Simulation summary

With r²SCAN, we obtain for Cs₂AsP₂ (No. 69) a theoretical Eg^dir of 0.96 eV.